{"compound": "amorphous multicomponent oxide with In, Ga and Zn cations in a mole ratio of 10:1:1", "system": "In atom (bonded to 5 O; 3.78 Å from the defect) at an O vacancy (charge 0; the missing O was bonded to 3 In; nearest metals In at 1.9 Å, In at 2.0 Å, In at 2.3 Å, In at 3.5 Å and In at 3.8 Å)", "method": "HSE06 on r2SCAN geometries", "remark": "such values missed their lab check, which had only other elements; a learned potential made the glass; it may ionize in a larger cell", "¹¹⁵In quadrupolar coupling constant C_Q [MHz]": 239}
{"compound": "a-InGaO (In:Ga = 3:1)", "system": "In atom (bonded to 6 O at 2.09 to 2.39 Å), defect-free, quenched sample 1", "method": "LAK on r2SCAN geometries", "remark": "such values missed their lab check, which had only other elements; a learned potential made the glass", "¹¹⁵In quadrupolar coupling constant C_Q [MHz]": 292}
{"compound": "amorphous multicomponent oxide with In, Ga and Zn cations in a mole ratio of 1:3:2", "system": "In atom (bonded to 5 O; 3.68 Å from the defect) at interstitial H (charge -1; as H on metal; nearest metals Ga at 1.6 Å, Ga at 2.5 Å, Zn at 2.8 Å, Zn at 2.9 Å and Zn at 3.4 Å)", "method": "HSE06 on r2SCAN geometries", "remark": "such values missed their lab check, which had only other elements; a learned potential made the glass; usually not the lowest form at this charge; includes a lasting rearrangement of the glass", "¹¹⁵In quadrupolar coupling constant C_Q [MHz]": -334}
{"compound": "amorphous multicomponent oxide with In, Ga and Zn cations in a mole ratio of 1:2:1", "system": "In atom (bonded to 5 O; 3.91 Å from the defect) at an O vacancy (charge 0; the missing O was bonded to 3 Ga; nearest metals Ga at 1.6 Å, Ga at 1.8 Å, Ga at 2.4 Å, Zn at 2.7 Å and Ga at 3.5 Å)", "method": "DFT (r2SCAN)", "remark": "such values missed their lab check, which had only other elements; a learned potential made the glass", "¹¹⁵In quadrupolar coupling constant C_Q [MHz]": 118, "EFG asymmetry parameter η": 0.52}